| compound | symmetry | system | functional | remark | result | experimental value |
|---|---|---|---|---|---|---|
| Al5P3Se3 | Pmm2, orthorhombic | - | HSEsol | - | calculated band gap 1.56 eV | - |
| La2CuGaSb | P4/mmm, tetragonal | - | DFT (r2SCAN) | - | density of states within about 0.2 eV of the Fermi level 0.615 states/eV per atom | - |
| Ba3CaFe2O9 | P-3m1, trigonal | - | vdW-DF-cx+U | not the ground state | net magnetic moment 0.40 μB per atom | - |
| Sc3GeSe2 | Immm | -3% uniaxial strain along [100] | hybrid DFT (HSE06) | - | density of states within about 0.2 eV of the Fermi level 0.258 states/eV per atom; energy relative to the unstrained cell 7.724 meV/atom; uniaxial stress, positive in tension -3.970 GPa | - |
| lithium zinc phosphide | P6_3mc, hexagonal | - | hybrid DFT (HSE06) | - | calculated smallest direct gap 2.053 eV | - |
| Na4ZnP2 | R-3m | - | DFT (PBEsol) | - | elastic constant C33 65.94 GPa; elastic constant C44 6.60 GPa; highest zone-centre vibration of the computed cell 422.6 cm⁻¹; Poisson's ratio (Hill average) 0.284; longitudinal speed of sound in a polycrystal 4.508 km/s; transverse speed of sound in a polycrystal 2.478 km/s | - |
| AgAlSeTe | I212121 | - | mTASK | doubtful | hole mass (harmonic mean over directions) 0.483 m_e | - |
| HfCoNiIn | I-4m2 | - | BEEF-vdW | - | density of states within about 0.4 eV of the Fermi level 0.739 states/eV per atom; spin polarisation near the Fermi level -14.74 %; largest spin moment on one atom 0.871 μB | - |
| Pb3PtS7Te | R3m, rhombohedral | - | DFT (PBEsol) | without LO-TO splitting | highest zone-center phonon frequency 327 cm⁻¹ | - |
| Pb2SnS2Te | P-3m1 | at 4 GPa | CAM-B3LYP | - | calculated smallest direct gap 2.530 eV | - |
| ZnTe | F-43m | -1.2% uniaxial strain along [001] | DFT (PBEsol) | - | calculated band gap 1.23 eV | unstrained ZnTe (F-43m): band gap 2.26 eV (298 K) |
| SrBi2S6 | P-31m, trigonal | -1% uniaxial strain parallel to [1-100] | DFT (r2SCAN) | - | lattice constant a 6.638 Å; lattice constant c 6.579 Å; density 4.579 g/cm³; mean distance to the nearest neighbour 2.662 Å; shortest distance from S to its first shell of neighbours 2.615 Å; longest distance from S to its first shell of neighbours 2.629 Å | - |
| Cu2ZnY2Se5 | Cm, monoclinic | - | DFT (r2SCAN) | - | mean electron effective mass 0.27 electron masses | - |
| BaCu2SiS4 | I-42m | - | HISS | - | calculated smallest direct gap 2.866 eV | - |
| AlGa3N2As2 | P3m1, trigonal | - | DFT (PBEsol) | - | density of states within about 0.2 eV of the Fermi level 0.103 states/eV per atom | - |
| Fr2RbH3 | I4/mmm, tetragonal | under biaxial strain of -3% in the (100) plane | DFT (r2SCAN) | - | lowest optical phonon at the zone centre (negative if imaginary) 20.26 cm⁻¹; mean electronic relative permittivity 3.104; long-wavelength refractive index (mean over directions) 1.762 | - |
| TiAgAl | P63/mmc | on the lattice of TiPdAl | r2SCAN+rVV10 | - | density of states within about 0.2 eV of the Fermi level 0.754 states/eV per atom | - |
| Cs3KRb2Au3F3 | Cm, monoclinic | - | CAM-B3LYP | - | calculated smallest direct gap 3.992 eV | - |
| Cs2Rb2HFBr2 | P2/m, monoclinic | - | EV93 | - | mean electronic relative permittivity 2.466; long-wavelength refractive index (mean over directions) 1.570 | - |
| Ba2Au | P-3m1, trigonal | +1.5% shear deformation between [11-20] and [0001] | vdW-DF2 | without LO-TO splitting | highest zone-center phonon frequency 79 cm⁻¹ | - |
| HgN2 | C2/m, monoclinic | - | DFT (r2SCAN) | - | mean electron effective mass 0.19 electron masses | - |
| Ir2SnGeTe8 | P-1 | - | DFT (PBEsol) | - | density 8.438 g/cm³; mean distance to the nearest neighbour 2.690 Å; lattice constant a 6.754 Å; lattice constant b 6.900 Å; lattice constant c 8.114 Å; mean distance from Sn to its 6 nearest neighbours 2.917 Å | - |
| Ag2In2SeS3 | Pm | - | HISS | - | energy of mixing from AgInS2 and AgInSe2 in the Pmn21 structure -0.026 meV/atom | - |
| ZrWSn2Se8 | C2/m | - | PET-MAD-S 1.6 (machine-learned potential) | - | shear modulus (Hill average) 20.21 GPa; Young's modulus (Hill average) 50.40 GPa; highest zone-centre vibration of the computed cell 241.5 cm⁻¹; Poisson's ratio (Hill average) 0.247; longitudinal speed of sound in a polycrystal 3.185 km/s; transverse speed of sound in a polycrystal 1.846 km/s | - |
| HfW2N | Cmmm, orthorhombic | - | DFT (r2SCAN) | - | density 15.94 g/cm³; mean distance to the nearest neighbour 2.150 Å; lattice constant a 4.600 Å; lattice constant b 8.209 Å; lattice constant c 3.092 Å; mean distance from the W site to its 2 nearest neighbours 2.099 Å | - |
| ZrV2Mo3 | P2/m, monoclinic | - | hybrid DFT (HSE06) | - | density of states within about 0.4 eV of the Fermi level 0.768 states/eV per atom; highest zone-centre vibration of the computed cell 286.8 cm⁻¹ | - |
| Mo2H | I41/amd | - | DFT (PBEsol) | - | bulk modulus 261 GPa | - |
| MnPd3O6 | Cmmm | - | MACE-MPA-0 (machine-learned potential) | - | volume 11.6 Å³ per atom | - |
| LaGdCo6B4 | P6/mmm, hexagonal | - | DFT (PBEsol) | - | bulk modulus 215 GPa | - |
| CaZnIn5 | P4/mmm, tetragonal | - | PET-MAD-S 1.6 (machine-learned potential) | - | volume 24.6 Å³ per atom | - |
| CaAu2AgZn2 | P-3m1, trigonal | under biaxial strain of -3% in the (0001) plane | DFT (r2SCAN) | - | volume 18.8 Å³ per atom | - |
| Li3Ga | Fm-3m | -3.6% biaxial strain in the (110) plane | DFT (r2SCAN) | - | lowest optical phonon at the zone centre (negative if imaginary) 208.0 cm⁻¹ | - |